## bare Ru(0001), C atom (in C14H16Ru; bonded to 3 C and Ru; one of 2 alike) of reacted Ru(EtCp)2 (split into C14H16Ru (on Ru) and 2 × H (on Ru)), coverage 0.99 per nm²
r2SCAN on r2SCAN+rVV10 geometries results
remark: other products may be lower
Bader charge of C (ground state): -0.07 e

## adsorbate-free β-Si₃N₄(0001), C atom (bonded to H, 2 C and Ru; one of 8 alike) of intact adsorbed RuCp2, adsorption density 0.67 nm⁻²
r2SCAN on r2SCAN+rVV10 geometries results
remark: the surface is metastable, as it has a lower form; partly dissociated, with a bond stretched by over 18%
Bader charge of C (ground state): -0.07 e
Bader charge of C (with the core hole, counting its charge): -1.22 e
adsorbate's gain of Bader electrons with the core hole (which overstates the charge transfer): 0.29
range of the initial-state C 1s shifts over the like atoms (highest less lowest): 0.74 eV

## bare RuAl (110) substrate, C atom (bonded to 3 H and Si; one of 3 alike) of intact adsorbed SiMe3(OMe), adsorption density 1.00 nm⁻²
r2SCAN on r2SCAN+rVV10 geometries results
remark: at best metastable, as a reacted form is lower; the hole is probably overscreened in this small cell; a charge-transfer final state, so the main line may lie higher
Bader charge of C (with the core hole, counting its charge): -1.42 e
adsorbate's gain of Bader electrons with the core hole (which overstates the charge transfer): 0.53

## amorphous SiO2 with 4.1 OH per nm², C atom (in a molecule with no bond to the surface; bonded to H and 2 N; C-N 1.32 to 1.36 Å) of intact adsorbed 1,2,4-triazole, coverage 0.69 per nm²
r2SCAN on r2SCAN+rVV10 geometries results
remark: one small patch, and a learned potential made the glass; the surface is metastable, as it has a lower form
Bader charge of C (ground state): 1.08 e
Bader charge of C (with the core hole, counting its charge): -0.21 e
adsorbate's gain of Bader electrons with the core hole (which overstates the charge transfer): 0.10

## bare, unpassivated (1̄11) surface of the monoclinic polymorph of HfO₂, C atom (in C2H6N; bonded to 3 H and N; one of 2 alike) of the adsorbed product of the step Hf(NMe2)4 → Hf(NMe2)3* + NMe2*, adsorption density 0.76 nm⁻²
r2SCAN on r2SCAN+rVV10 geometries results
remark: the product may have lower forms
Bader charge of C (ground state): 0.45 e
Bader charge of C (with the core hole, counting its charge): -0.75 e
adsorbate's gain of Bader electrons with the core hole (which overstates the charge transfer): 0.20
range of the initial-state C 1s shifts over the like atoms (highest less lowest): 0.31 eV

## bare CoSi2(111), ending in a Si-Co-Si trilayer, C atom (bonded to H, N and C; one of 2 alike) of intact adsorbed pyridine, coverage 0.91 per nm²
r2SCAN on r2SCAN+rVV10 geometries results
Bader charge of C (ground state): 0.46 e
Bader charge of C (with the core hole, counting its charge): -0.76 e
adsorbate's gain of Bader electrons with the core hole (which overstates the charge transfer): 0.93

## bare Co(0001), C atom (bonded to 3 H and C; one of 2 alike) of intact adsorbed iPrOH, coverage 1.19 per nm²
r2SCAN on r2SCAN+rVV10 geometries results
remark: the hole is probably overscreened in this small cell
Bader charge of C (with the core hole, counting its charge): -1.12 e
adsorbate's gain of Bader electrons with the core hole (which overstates the charge transfer): 0.31

## pristine rhodium (111) substrate, C atom (bonded to 3 H and C; 6.5 Å above the adsorbate-free surface's top heavy atom) of intact adsorbed Si(OEt)4, adsorption density 1.01 nm⁻²
r2SCAN on r2SCAN+rVV10 geometries results
Bader charge of C (ground state): -0.01 e

## bare Mo(110), C atom (in C6H16NSi; bonded to 3 H and C; one of 4 alike) of reacted SiH3(NiPr2) (split into C6H16NSi (on Mo) and H (on Mo)), coverage 0.89 per nm²
r2SCAN on r2SCAN+rVV10 geometries results
remark: other products may be lower; a charge-transfer final state, so the main line may lie higher
Bader charge of C (with the core hole, counting its charge): -1.10 e
adsorbate's gain of Bader electrons with the core hole (which overstates the charge transfer): 0.47

## amorphous InGaZnO4 with 6.9 OH per nm², C atom (in C3H9Si; bonded to 3 H and Si; one of 3 alike) of reacted SiMe3Cl (split into C3H9Si (on O) and Cl (on In)), coverage 0.86 per nm²
r2SCAN on r2SCAN+rVV10 geometries results
remark: one small patch, and a learned potential made the glass; the surface is metastable, as it has a lower form; other products may be lower
Bader charge of C (ground state): -0.72 e
Bader charge of C (with the core hole, counting its charge): -1.40 e
adsorbate's gain of Bader electrons with the core hole (which overstates the charge transfer): 0.11
range of the initial-state C 1s shifts over the like atoms (highest less lowest): 0.19 eV

## Ir(111), with a quarter layer of O in fcc hollows (2×2), C atom (in CH3; bonded to 3 H, and to O of the surface) of reacted AlHMe2 (split into CH3Al (on Ir and O), H (on Ir) and CH3 (on O)), coverage 0.98 per nm²
r2SCAN on r2SCAN+rVV10 geometries results
remark: other products may be lower
Bader charge of C (ground state): 0.45 e
Bader charge of C (with the core hole, counting its charge): -0.61 e
adsorbate's gain of Bader electrons with the core hole (which overstates the charge transfer): 0.79

## bare α-Al2O3(0001), C atom (bonded to H, 2 C and Mg; C-C 1.41 to 1.42 Å, C-Mg 2.46 Å; one of 2 alike) of intact adsorbed MgCp2, coverage 0.73 per nm²
r2SCAN on r2SCAN+rVV10 geometries results
remark: partly dissociated, with a bond stretched by over 18%
Bader charge of C (ground state): -0.21 e
Bader charge of C (with the core hole, counting its charge): -1.29 e
adsorbate's gain of Bader electrons with the core hole (which overstates the charge transfer): 0.12
range of the initial-state C 1s shifts over the like atoms (highest less lowest): 0.14 eV

## pristine tungsten (110) substrate, C atom (bonded to H and 2 C) of intact adsorbed RuCp2, adsorption density 0.88 nm⁻²
r2SCAN on r2SCAN+rVV10 geometries results
remark: partly dissociated, with a bond stretched by over 18%
Bader charge of C (ground state): -0.19 e
Bader charge of C (with the core hole, counting its charge): -1.21 e
adsorbate's gain of Bader electrons with the core hole (which overstates the charge transfer): 0.83

## 4H-silicon carbide, P_Si-Cᵢ pair, 4H polytype, -1 charge state, Si site with 4 C neighbors at 1.89–1.90 Å
r²SCAN results
Bader charge of C (one atom 4.4 Å from the defect's centre): -2.74 e
Bader charge of C (one atom 4.5 Å from the defect's centre): -2.75 e

## (111) face of TiN with a full O adlayer, one-third H-capped, occupying the positions of the missing next N layer, C atom (bonded to 3 H and Al; one of 3 alike) of intact adsorbed AlMe3, adsorption density 1.08 nm⁻²
r2SCAN on r2SCAN+rVV10 geometries results
remark: an idealized termination; the hole is probably overscreened in this small cell
Bader charge of C (with the core hole, counting its charge): -1.34 e
adsorbate's gain of Bader electrons with the core hole (which overstates the charge transfer): 0.18

## Si(100)(2×1) with 0.5 ML OH and 0.5 ML H paired on each dimer, with OH confined to one side of the row, C atom (in CH4O2S, which has no bond to the surface; bonded to 3 H and S) of reacted MeSO3H (split into CH4O2S (with no bond to the surface) and O (on Si)), adsorption density 0.85 nm⁻²
r2SCAN on r2SCAN+rVV10 geometries results
remark: other products may be lower
Bader charge of C (ground state): -0.11 e
Bader charge of C (with the core hole, counting its charge): -1.15 e
adsorbate's gain of Bader electrons with the core hole (which overstates the charge transfer): 0.10

## clean NiSi(010) surface (indexed in Pnma with b as the shortest axis), C atom (bonded to 3 H and Si; one of 3 alike) of intact adsorbed SiHMe3, adsorption density 0.89 nm⁻²
r2SCAN on r2SCAN+rVV10 geometries results
remark: the thin slab distorts; the surface is metastable, as it has a lower form
Bader charge of C (ground state): -0.71 e
range of the initial-state C 1s shifts over the like atoms (highest less lowest): 0.07 eV

## bare NiAl (110) substrate, C atom (bonded to 2 H, O and C) of intact adsorbed EtOH, adsorption density 1.08 nm⁻²
r2SCAN on r2SCAN+rVV10 geometries results
remark: the hole is probably overscreened in this small cell
Bader charge of C (with the core hole, counting its charge): -0.64 e
adsorbate's gain of Bader electrons with the core hole (which overstates the charge transfer): 0.45